- SnPbSeTe in P4/nmm, no. 129: DFT-PBEsol cell volume per atom 29.7 Å3/atom
- MoTe2 in P21/m, neutral C interstitial, 24-atom cell: r²SCAN+D3(BJ) near-Fermi-level density of states (DOS, window half-width ≈ 0.4 eV) 0.294 states/eV per atom
- Nb2CO in P-6m2, no. 187, neutral interstitial B, supercell size: 36 atoms: DFT-PBE near-Fermi-level density of states (DOS, window half-width ≈ 0.4 eV) 0.249 states/eV per atom
- ZrO2 in P42/nmc, (100) surface, 5.4 Å film: RPBE (remark: doubtful: it includes the strain energy of another functional's geometry) surface formation energy 1.52 J m⁻² [measured: ZrO2 (tetragonal, P42/nmc): mean surface energy 0.9 J/m² (powder, nanostructure, surface enthalpy, nanocrystalline, area from XRD crystallite size, oxide melt solution calorimetry)]
- Sr4Se3S in Pm-3m: LAK cell volume per atom 30.7 Å3/atom
- KSbS2 in C2/c, no. 15, (001)-oriented surface, 8.8 Å thin film: DFT-r2SCAN valence band maximum below the vacuum level 4.77 eV
- BiSbSe3 in Pnma, no. 62, (100)-oriented surface, 17.4 Å thin film: WC (remark: doubtful: it includes the strain energy of another functional's geometry) surface formation energy 0.18 J m⁻²
- hexagonal-diamond Ge in P63/mmc, no. 194, (0001)-oriented surface, H-passivated thin film, t = 16.8 Å: DFT-PBE surface energy referenced to the bulk and molecular H2 0.286 J m⁻²
- ilmenite-type MgSnO3 in R-3, no. 148, (11-20)-oriented surface, 7.9 Å thin film: DFT (LDA) valence band maximum below the vacuum level 7.10 eV
- ordered Ga0.5Al0.5P0.5Sb0.5 in R3m, no. 160: DFT-PBE lattice parameter a 4.133 Å, unit-cell parameter c 20.38 Å
- Al3P2As in Imm2, no. 44, (010)-oriented surface, 17.8 Å thin film: WC E_vac − E_CBM 4.55 eV
- Nb2CSn MAX phase: PBE+SOC near-Fermi-level density of states (DOS, window half-width ≈ 0.4 eV) 0.488 states/eV per atom
- TiHf2NbO8 in Pmmm, no. 47, neutral Ti on the Hf site (site 1 of 2), supercell size: 36 atoms: DFT (LDA) near-Fermi-level density of states (DOS, window half-width ≈ 0.4 eV) 0.263 states/eV per atom
- ordered Sn1.5Si1.5N4 in P-6, no. 174, S at the N position (next to 3 Si), 1 of 16 replaced: WC (remark: doubtful) cell spin magnetic moment 0.133 μB, largest atomic spin magnetic moment 0.008 μB
- ScGaAlInO6 in R3, no. 146, Pb at the Sc position, 1 of 4 replaced: r²SCAN+rVV10 cell spin magnetic moment 1 μB, largest atomic spin magnetic moment 0.164 μB
- Li4ZrTiSi2O10 in P4mm: DFT-PBEsol me* 1.85 m0